Simulation summary

GaInSSe (space group No. 156), Sb_S center (next to 3 Ga), 25% Sb substitution by LDA (remark: doubtful) => net spin moment of the cell 0.190 μB, largest spin moment on one atom 0.065 μB
ClCrO, Se_Cl center in a sheet, 12.5% Se substitution by PBE+U => net spin moment of the cell 23 μB, largest spin moment on one atom 2.994 μB
aluminum gallium oxide (Al3GaO6) (space group No. 146), Hg_Ga center, site fraction 1/4 by PBEsol+D3(BJ) => net spin moment of the cell 1 μB, largest spin moment on one atom 0.164 μB
AgIO4 (space group No. 121), S_I center, site fraction 1/4 by r2SCAN+rVV10 (remark: doubtful) => net spin moment of the cell 1 μB, largest spin moment on one atom 0.147 μB
2-MnP4 (space group No. 2), Ge_P center (site 1 of 4), site fraction 1/24 by PBE => net spin moment of the cell 0.922 μB, largest spin moment on one atom 0.265 μB
GeSiO4 (space group C2), neutral Si vacancy, 36-atom cell by r2SCAN => net spin moment of the cell 2 μB, largest spin moment on one atom 0.669 μB
scheelite GeHfO4, Al_Ge center, site fraction 1/4 by r2SCAN+rVV10 => net spin moment of the cell 1 μB, largest spin moment on one atom 0.118 μB
BrI5Pb3 (space group No. 156), Se_I center (site 1 of 5), site fraction 1/20 by rVV10 => net spin moment of the cell 1 μB, largest spin moment on one atom 0.296 μB
Si3N4 (space group I41/amd), Al substituting for Si (6-fold site), 1 in 12 by r2SCAN (remark: doubtful: the moment doesn't fit the electron count, so bands are partly filled on this k-mesh) => net spin moment of the cell 0.554 μB, largest spin moment on one atom 0.073 μB
AsBaLi2MgO8P (space group No. 143), Hg_Li center (site 1 of 2), 16.7% Hg substitution by PBE => net spin moment of the cell 0.996 μB, largest spin moment on one atom 0.181 μB
Br3Cs2I3Mg2 (space group No. 187), Ag_Mg center, site fraction 1/6 by PBEsol => net spin moment of the cell 0.998 μB, largest spin moment on one atom 0.175 μB
rorisite (CaFCl) (space group P4/nmm), Cs substituting for Ca, 1 in 8 by PBEsol => net spin moment of the cell 0.999 μB, largest spin moment on one atom 0.186 μB
yttrium indium nitride (Y2InN3) (space group No. 71), neutral V_In center, supercell of 30 atoms by WC (remark: doubtful: the moment doesn't fit the electron count, so bands are partly filled on this k-mesh) => net spin moment of the cell 2.809 μB, largest spin moment on one atom 0.285 μB
Ge2NbO8Y (space group No. 82), In_Ge center (site 1 of 2), site fraction 1/4 by SCAN => net spin moment of the cell 1 μB, largest spin moment on one atom 0.139 μB
Sc3Y2N5 (space group I4/mmm), neutral Sc vacancy (site 2 of 2), 50-atom cell by r2SCAN+D3(BJ) (remark: doubtful: the moment doesn't fit the electron count, so bands are partly filled on this k-mesh) => net spin moment of the cell 1.284 μB, largest spin moment on one atom 0.194 μB
potassium selenide (K2Se) (space group No. 139), P_Se center, doped at 1 in 8, biaxially strained by +1.5% in the (001) plane by PBEsol => net spin moment of the cell 1 μB, largest spin moment on one atom 0.313 μB
SSeW (space group No. 187), neutral Se_W center (next to 6 Se), supercell of 24 atoms by LDA (remark: doubtful) => net spin moment of the cell 0.000 μB, largest spin moment on one atom 0.000 μB
S2SeZn3 (space group No. 156), neutral V_Zn center (next to 4 S), supercell of 24 atoms by PBEsol (remark: doubtful: the moment doesn't fit the electron count, so bands are partly filled on this k-mesh) => net spin moment of the cell 0.774 μB, largest spin moment on one atom 0.094 μB
WMoS2Se2 (space group Pm), Ta substituting for Mo (site 2 of 2), 1 in 4 by PBE (remark: doubtful) => net spin moment of the cell 0.118 μB, largest spin moment on one atom 0.018 μB
potassium silver telluride (KAgTe) (space group No. 129), neutral Te_Ag center, supercell of 24 atoms by revPBE (remark: doubtful) => net spin moment of the cell 0.332 μB, largest spin moment on one atom 0.070 μB
Ge3N8Si3 (space group No. 174), neutral N_i center, supercell of 28 atoms by r2SCAN => net spin moment of the cell 1 μB, largest spin moment on one atom 0.364 μB
N2SiZn (space group No. 160), neutral N_i center, supercell of 28 atoms by RPBE+D3 (remark: doubtful) => net spin moment of the cell 0.245 μB, largest spin moment on one atom 0.014 μB
gallium aluminum phosphide (GaAl6P7) (space group No. 8), neutral V_Al center (site 5 of 6), supercell of 42 atoms by PBEsol (remark: doubtful) => net spin moment of the cell 0.500 μB, largest spin moment on one atom 0.069 μB
alpha-Al2O3 (space group No. 167), neutral V_Al center, supercell of 40 atoms by LAK => net spin moment of the cell 3 μB, largest spin moment on one atom 0.437 μB